{"formula": "CsBaPS4", "sg": "Pnma, No. 62", "xc": "HSE06", "calculated band-gap energy [eV]": 3.48}
{"formula": "Cu2Ga2SeS3", "sg": "C2, No. 5", "experiment": "CuGaS1.5Se0.5 (alloy, I-42d): optical gap 2.14 eV (absorption)", "xc": "HSE06", "calculated band-gap energy [eV]": 1.93}
{"formula": "NH4GaF4", "sg": "I4/mcm", "xc": "r2SCAN+rVV10", "calculated band-gap energy [eV]": 6.31}
{"formula": "Sr3CaTi4O12", "sg": "Pm, No. 6", "xc": "HSE06", "calculated band-gap energy [eV]": 3.65}
{"formula": "NaMgSb", "sg": "P4/nmm", "xc": "HSE06", "calculated band-gap energy [eV]": 1.60}
{"formula": "Ba8SnGe7O24", "sg": "P1, No. 1", "xc": "HSE06", "calculated band-gap energy [eV]": 5.09}
{"formula": "ordered CdTe0.2S0.8", "sg": "I-4m2, No. 119", "experiment": "CdTe0.2S0.8 (alloy, wurtzite, P63mc): optical gap 2.0 eV (film, direct allowed transition, optical transmission)", "xc": "HSE06", "calculated band-gap energy [eV]": 1.38}
{"formula": "KInTe2", "sg": "I4/mcm, No. 140", "xc": "HSE06", "calculated band-gap energy [eV]": 1.72}
{"formula": "defect chalcopyrite CdAl2Te4", "sg": "I-4", "xc": "r2SCAN+rVV10", "calculated band-gap energy [eV]": 2.22}
{"formula": "zinc-blende GaN", "sg": "F-43m", "experiment": "band gap 3.3 eV (zincblende, 0 K, direct)", "xc": "an optimally tuned hybrid with spin-orbit coupling", "calculated band-gap energy [eV]": 3.31}
{"formula": "Ba2Ca(BO3)2", "sg": "C2/m, No. 12", "xc": "HSE06", "calculated band-gap energy [eV]": 5.90}
{"formula": "ilmenite-type ZnTiO3", "sg": "R-3, No. 148", "experiment": "band gap 3.1 eV", "xc": "DD-r2SCANH with spin-orbit coupling", "calculated band-gap energy [eV]": 5.36}